Simulation summary

Crystal  Symmetry  Functional  Energy of mixing from ZrTi3O8 and ZrHf3O8 in the Pm structure [meV/atom]
ZrHfTi₂O₈  Pm, No. 6  DFT (LDA)  6.116